Calculated properties

solution-phase equilibrium [Mn(C2HO4)(H2O)4]⁺ ⇄ [Mn(C2O4)(H2O)4] + H⁺ (solvent: water), ligand, in any protonation state: oxalate
functional: ωB97M-V/SMD//B3LYP-D4 with 12 explicit outer waters
remark: this method missed its lab check; the method's mean absolute error on like measurements is 1.6 log units
pK_a at 25 °C: -1.2
standard Gibbs free energy change for the reaction at 25 °C: -6.6 kJ mol⁻¹

S-doped InAlP2 (P4̅m2), 6.25% S_P, 1.4×10²¹ cm⁻³, neutral dopants arranged periodically in an ordered alloy, fixed undoped r2SCAN cell, without spin-orbit interaction
functional: r²SCAN
remark: not checked against measurements
electron–dopant scattering potential (rms matrix element × cell volume) for states 1.11 Å⁻¹ apart and 0.14 eV from the band edge: 57 eV Å³

gaseous CoS2, name: cobalt disulfide
functional: binary-encounter-Bethe (BEB) theory on G0W0 levels//ωB97X-D3(BJ)
remark: not checked against measurements; a ground state's spin is unsure
Maxwellian EII rate coefficient at kT_e = 2 eV: 4.5e-16 m³/s
Maxwellian EII rate coefficient at kT_e = 3 eV: 3.4e-15 m³/s
Maxwellian EII rate coefficient at kT_e = 5 eV: 2e-14 m³/s
Maxwellian EII rate coefficient at kT_e = 10 eV: 8.9e-14 m³/s

Ir [Fm-3m], surface step with line direction [001] on the (110) plane, non-reconstructed (430) vicinal slab, 1 ML step height, 9.5 Å terrace width
functional: PBEsol
remark: the same calculation in r2SCAN+rVV10 missed its lab check; not converged with the slab's thickness or the k-mesh
step energy per repeat unit along the edge: 309 meV
step energy per unit length: 80.5 meV/Å